First-principles data

formula	space group	case	method	average DOS within approximately ±0.4 eV of the Fermi level [states/eV per atom]
orthorhombic In₃Ga₃PSb₅	Pmm2, #25	neutral phosphorus-on-antimony antisite (P_Sb) (site 1 of 3), supercell of 24 atoms	TASK	0.023
orthorhombic La₂Ni₃Au₄	Fmmm, #69	-	DFT-HSE06	0.376